Simulation summary

When CdInSbTe (Pmn21) is calculated with r²SCAN+rVV10, the formation energy per atom is -0.3 eV per atom.
We ran r²SCAN+rVV10 on Y$_{5}$Te$_{7}$ (yttrium telluride) (C2/m, monoclinic) and found that its shear modulus G is 27 GPa and its tensile modulus is 69 GPa.
We ran r2SCAN on a neutral N vacancy (VN) in Hf$_{3}$SiN$_{2}$ (P6$_{3}$/mmc, hexagonal) and found that its vacancy-induced change in total magnetic moment is 0.00 μB.
When Zr$_{3}$Ge$_{2}$ (zirconium germanide) (P4/mbm, tetragonal) is calculated with r2SCAN, the shear modulus G is 85 GPa and the tensile modulus is 210 GPa.
We ran r²SCAN+rVV10 on chalcopyrite MgGeAs$_{2}$ and found that its theoretical lowest direct bandgap is 1.26 eV.
When Bi$_{4}$Sb$_{3}$S(10$\bar{1}$) surface (Pm, monoclinic) is calculated with r²SCAN+rVV10, the surface energy σ is 0.4 J/m2.
When Y$_{2}$MgTe$_{4}$ (yttrium magnesium telluride) (R$\bar{3}$m, rhombohedral) is calculated with r²SCAN+rVV10, the formation energy per atom is -1.4 eV per atom.
We ran r2SCAN on V$_{4}$InGaC$_{2}$ (vanadium indium gallium carbide) (P$\bar{6}$m2, hexagonal) and found that its density ρ is 6.84 g/cc, its formation energy with respect to competing phases is 6 meV per atom, its E$_{coh}$ is 5.40 eV per atom and its DOS at the Fermi level is 0.61 per eV per atom.